[r²SCAN+rVV10//rev-vdW-DF2] the reaction SiH2I2* → SiH2I* + I* on Si-terminated CoSi2(111) precovered with 3.4 (EtCp) per nm², 1.49 nm² cell (remark: the same calculation in rev-vdW-DF2 missed its lab check on clean surfaces' barriers; the layer rearranges into a higher form than its reference, and a lower one may exist; the layer has a lower arrangement that the search missed; a lower path may have been missed; no saddle, and the path may rise further): E_max(proposed path) − E(separately adsorbed products) = 3.13 eV
[RPBE//rev-vdW-DF2] the reaction H2* → 2 H* on Rh(211) precovered with 2.2 (MeCp) per nm², 1.78 nm² cell (remark: no saddle, as the path falls straight to the products): E_max(proposed path) − E(separately adsorbed products) = 0.67 eV
[RPBE//rev-vdW-DF2] SiH3Cl* → SiH2Cl* + H* on Si-terminated C54-TiSi2(111) with preadsorbed N(CH3)2 at 3.7 nm⁻², 1.36 nm² cell (remark: the layer rearranges into a higher form than its reference, and a lower one may exist; no saddle, as the path falls straight to the products): E_max(proposed path) − E(separately adsorbed products) = 0.65 eV
[r²SCAN+rVV10//rev-vdW-DF2] H loss from adsorbed Si2H6 to give SiH3SiH2* and H* on the Co/Si termination of CoSi(100) after preadsorption of 3.4 CO/nm², 1.17 nm² cell (remark: the same calculation in rev-vdW-DF2 missed its lab check on clean surfaces' barriers; no saddle was found on the path; the slab's lower magnetic state isn't used; the top lies below the separated reactants or products): E_max(proposed path) − E(separately adsorbed products) = 0.58 eV, top of the proposed energy profile, with the gas-phase reactant as the zero of energy = -2.71 eV
[r²SCAN+rVV10//rev-vdW-DF2] the reaction O3* → O2* + O* on Ru(0001) precovered with 2.9 C2H5 per nm², 1.02 nm² cell (remark: the same calculation in rev-vdW-DF2 missed its lab check on clean surfaces' barriers; an adsorbed state may be short-lived; it may split as it lands; the layer rearranges into a higher form than its reference, and a lower one may exist; the search may have missed a lower arrangement of the layer; no saddle, as the path falls straight to the products; a reactant or product has no intact minimum): E_max(proposed path) − E(separately adsorbed products) = 3.69 eV
[r²SCAN+rVV10//rev-vdW-DF2] reaction H2O2* → 2 OH* on Mo(110) precovered with 1.7 PhEt per nm², 1.75 nm² cell, PhEt: ethylbenzene (remark: the same calculation in rev-vdW-DF2 missed its lab check on clean surfaces' barriers; the search may have missed a lower arrangement of the layer; no saddle, as the path falls straight to the products; a reactant or product has no intact minimum): E_max(proposed path) − E(separately adsorbed products) = 5.48 eV, top of the proposed energy profile, with the gas-phase reactant as the zero of energy = -0.86 eV
[RPBE//rev-vdW-DF2] dissociation of adsorbed SiH3CH3 into adsorbed SiH2CH3 and H on the Mo-covered, Si-terminated Mo3Si(110) surface (17.7 Mo nm⁻²), 1.35 nm² cell (remark: an adsorbed state may be short-lived; no saddle, as the path falls straight to the products; a reactant or product has no intact minimum; further bonds break past the saddle): E_max(proposed path) − E(separately adsorbed products) = 1.85 eV
[rev-vdW-DF2] SiH3Cl* → SiH2Cl* + H* on Ni/Si-terminated NiSi(111) with 1.3 iPr-amd per nm², 1.54 nm² cell, iPr-amd: N,N'-diisopropylacetamidinate (remark: this method missed its lab check on clean surfaces' barriers; getting through the layer probably has a higher barrier; no saddle, as the path falls straight to the products): E_max(proposed path) − E(separately adsorbed products) = 1.18 eV, top of the proposed energy profile, with the gas-phase reactant as the zero of energy = -0.31 eV